Simulation summary

According to PET-OMat-S (machine-learned potential), cubic VPb (space group P213) has a minimum optical phonon frequency ω_min at the Γ point (imaginary modes negative) of 14.94 cm-1.
According to PET-OMat-S (machine-learned potential), rhombohedral LiGe2 (space group R-3m) has a minimum optical phonon frequency ω_min at the Γ point (imaginary modes negative) of 174.1 cm-1.
At the MACE-MPA-0 (machine-learned potential) level, CeCu2Si2 (space group I4/mmm) (at 12 GPa) shows a minimum optical phonon frequency ω_min at the Γ point (imaginary modes negative) of 97.45 cm-1.
According to PET-OMat-S (machine-learned potential), Rb2AuBi (space group Cmcm) has a minimum optical phonon frequency ω_min at the Γ point (imaginary modes negative) of 24.93 cm-1.
At the vdW-DF-C09 level, HfZrB2 (space group P4/mmm) shows a minimum optical phonon frequency ω_min at the Γ point (imaginary modes negative) of 142.0 cm-1.
At the DFT-PBEsol level, tetragonal Ni6CuAgGa4 (space group I4/mmm) shows a minimum optical phonon frequency ω_min at the Γ point (imaginary modes negative) of 89.47 cm-1.
At the PET-MAD-S 1.6 (machine-learned potential) level, TiWRu3Al3 (space group Pmm2) shows a minimum optical phonon frequency ω_min at the Γ point (imaginary modes negative) of -77.62 cm-1.
At the DFT-r2SCAN level, monoclinic silicon (space group C2/m) ((010) biaxial strain, ε∥ = +3.6%, ε⊥ = 0) shows a minimum optical phonon frequency ω_min at the Γ point (imaginary modes negative) of 114.4 cm-1.